DFT results

Within LAK on r²SCAN geometries, a Ga atom (bonded to 4 O; 2.51 Å from the defect) at interstitial H (charge -1; as a hydroxyl; nearest metals Ga at 2.3 Å, Ga at 2.5 Å, In at 2.7 Å, In at 2.9 Å and Ga at 2.9 Å) in amorphous InGaZnO4 (cooled at 3 K/ps) (remark: such values missed their lab check; a learned potential made the glass; it may ionize in a larger cell; metals trap two of the electrons, and in HSE06 such forms are almost never as stable as charge +1; includes a lasting rearrangement of the glass) is found to have a ⁷¹Ga quadrupole coupling constant (C_Q) of -16.8 MHz.

Within r²SCAN, a substitutional Ag atom (Ag_Si) in silicon (in the q = +1 charge state) (remark: rough, as its electronic state depends on the k-points; sensitive to a small gap between the defect's levels) is found to have an on-site force constant of Ag along the softest direction of 5.4 eV/Å², an intermediate principal on-site spring constant k_mid of silver of 6.0 eV/Å² and a largest eigenvalue of the on-site force-constant matrix of Ag of 10.2 eV/Å².